DFT results

According to DFT-LDA, Br substituting for Se in a sheet of WMoS3Se (1 in 6) (remark: doubtful: it includes the strain energy of another functional's geometry) has an energy of substitution of 1.1 eV.